Calculated properties

formula, symmetry, system, theory, remark, result, expt.
Na3PO4 (trisodium phosphate), "Pmn21, no. 31", -, r²SCAN, -, density 2.51 g/cm³; energy above competing phases 13 meV/atom; cohesive energy 4.60 eV/atom, Na3PO4 (P-421c): cohesive energy 3550.7 kJ/mol (enthalpy of atomisation at 298 K)
RbIn4, I4/mmm, -, "r2SCAN, from the optical spectrum", -, plasma energy of the free electrons 4.60 eV, -
K2NaPO4, I-4, "gap: HSE06, wavelength: 589, thickness: 500", "an independent-particle absorption spectrum (r2SCAN+rVV10, shifted to HSE06's gap)", -, theoretical height of the onset of absorption above the band gap 1.25 eV; spread of the onset of absorption between polarisations 0.31 eV; absorption coefficient at 589 nm 0.00 per μm; limiting solar efficiency of a film 500 nm thick 0.0 %; refractive index at 589 nm 1.55; birefringence at 589 nm 0.001, -
LaCuGeTe2Se, Cmcm, -, r2SCAN+rVV10, -, theoretical band gap 0.79 eV, -
Pd4H3, "R-3m, no. 166", -, r²SCAN, -, density 10.48 g/cm³; states at Fermi level 0.241 per eV per atom, -
LaP3, "C2/m, no. 12", -, r²SCAN, -, density 4.70 g/cm³; cohesive energy 4.37 eV/atom; states at Fermi level 0.427 per eV per atom, -
Zn2SrSb2, "P-3m1, no. 164", -, r2SCAN+rVV10, -, plasmonic quality −ε1/ε2 at 300 nm 0.26, -
TlGeClF2, P21/m, -, HSE, -, theoretical band gap 4.32 eV, -
Pd5MgSi, "P4/mmm, no. 123", -, r²SCAN, -, density 9.08 g/cm³; energy above competing phases -1 meV/atom; cohesive energy 4.44 eV/atom; states at Fermi level 0.31 per eV per atom, -
Cu2SrO2, "I41/amd, no. 141", -, r²SCAN, -, density 5.61 g/cm³; energy above competing phases 28 meV/atom; cohesive energy 4.57 eV/atom, "density 5.51 g/cm³ (single crystal, direct density measurement)"
BiSn3Se4Br, Cm, -, r2SCAN+rVV10, -, "lowest optical vibration 39 cm⁻¹; highest vibration at Γ, with the longitudinal shift 169 cm⁻¹", -
ZrTe5 (zirconium pentatelluride), "Cmcm, no. 63", -, r2SCAN+rVV10, -, theoretical band gap 0.00 eV, "optical gap 0.03 eV (single crystal, 3e+16 carriers per cm³, low-carrier sample A, absorption onset well above the 6 meV band gap, optical conductivity)"
ZrMg3N3F, "Pm-3m, no. 221", -, HSE, -, theoretical least direct gap 2.66 eV, -
Zr5Cu3Te12, "P2/m, no. 10", -, r²SCAN, -, volume 30.0 Å³/atom, -
RuSb, P6/mmm, -, r²SCAN, the magnetic order is undecided, largest atomic moment 0.11 μB; magnetisation 0.04 T; size of the spin polarisation at Fermi level 32 %; lead of parallel spins over the best other order 1 meV per magnetic atom, -
BeTe, F-43m, "temperature: 300, carriers: holes, doping: 19", AMSET in r2SCAN with spin-orbit coupling, -, Seebeck coefficient with 10¹⁹ holes per cm³ at 300 K by AMSET 249 μV/K, -